First-principles data

## beta-Ga2O3, beryllium-sulfur pair (Be_Ga–S_O), charge +3, on the O site with 4 Ga at 1.87 to 2.07 Å and the Ga site with 6 O at 1.94 to 2.07 Å, atom: O with 1 S at 1.59 Å and 1 Ga at 1.92 Å, 1.6 Å from the defect
HSE06 ΔSCF on r2SCAN geometries results
remark: such values missed their lab check
oxygen 1s core-electron binding energy minus its value at the same site in the defect-free lattice: 2.98 eV
O 1s BE shift referenced to the mean over O sites in the pristine host: 2.75 eV

## amorphous InGaZnO_x (In/Ga/Zn molar ratio 5/1/3), O atom (neighbours Ga at 1.81 Å (which has 4 O), In at 2.10 Å (6 O), In at 2.27 Å (5 O); 3.37 Å from the defect) at an O vacancy (charge 0; the missing O was bonded to 4 In; nearest metals In at 1.8 Å, In at 1.9 Å, In at 1.9 Å, In at 3.6 Å and In at 3.7 Å)
r2SCAN ΔSCF results
remark: not checked against measurements; a learned potential made the glass
O 1s chemical shift in binding energy, referenced to the average of all O sites in the defect-free film: -0.41 eV

## a-Al2O3/a-InGaZnO4 stack, O atom (bonded to 1 Ga at 1.84 Å, 1 Zn at 1.98 Å and 1 In at 2.04 Å; 2.6 Å from the defect's centre; 6.4 Å into the amorphous InGaZnO4 from the other interface) at an O vacancy with added F (charge +1; 6.3 Å into the amorphous InGaZnO4 from the interface) in a stack
r2SCAN ΔSCF on HSE06 geometries results
remark: atoms' shifts narrowly missed their lab check; one small model of the interface
O 1s XPS peak shift toward higher binding energy from the average position inside the amorphous InGaZnO4 before the defect is introduced: 0.48 eV

## HfO2/SiO2 on Si(001), O atom (bonded to 3 Hf at 2.04 to 2.18 Å; 2.2 Å from the defect's centre; 2.9 Å into the amorphous HfO2 from the SiO2/HfO2 interface nearest the channel's upper face) at an O vacancy (charge +2; 1.1 Å into the amorphous HfO2 from the SiO2/HfO2 interface nearest the channel's upper face) in a stack
HSE06 ΔSCF results
remark: atoms' shifts narrowly missed their lab check; one small model of the interface; includes a wider rearrangement of the stack; a final state kept from drawing electrons into an empty level; includes this model's interface dipole
O 1s core-level shift relative to the mean binding energy inside the defect-free amorphous SiO2 on the channel's upper face: -0.76 eV